First-principles data

Calculations on near-interface H interstitial in the o-HfO2(100)/a-Al2O3 stack (3.6 Å into the amorphous Al2O3 from interface 1, bonded to 1 O at charge +1, bonded to 2 Al at charge -1) with HSE06 (remark: one site in one model; a metastable level; this method missed its lab check) yield a position of the 0/-1 level above the valence-band top of orthorhombic HfO2 of 2.39 eV, a (0/-1) charge transition level relative to the o-HfO2 CBM, measured downward of 3.65 eV, a Fermi level above the amorphous Al2O3 VBM at which charge states 0 and -1 have equal formation energy of 1.95 eV and a conduction band minimum of amorphous Al2O3 minus the (0/-1) charge transition level of 3.49 eV.
With r²SCAN, we obtain for an O-vacancy defect near the HfO2(100) (orthorhombic)/SiO2 (amorphous) interface (0.4 Å into the orthorhombic HfO2 from interface 2, at a site bonded to 2 Hf) (remark: one site in one model; the same calculation in HSE06 missed its lab check) a position of the +2/0 level above the valence-band top of orthorhombic HfO2 of 3.84 eV and a position of the 0/-2 level above the valence-band top of orthorhombic HfO2 of 4.45 eV.